Compound & Symmetry & Theory & Remark & Formation energy [eV per atom] \\
\hline
cubic ZrCu₂Sn & Fm3̄m & r2SCAN+SOC & - & -0.17 \\
ZnCd4SeTe4 & Imm2 & r2SCAN meta-GGA & - & -0.59 \\
monoclinic TaSeS & P2/m & SCAN+rVV10 & doubtful: it includes the strain energy of another functional's geometry & -0.98 \\
orthorhombic SrAl₂GaGe & Imm2 & DFT (PBEsol) & - & -0.32 \\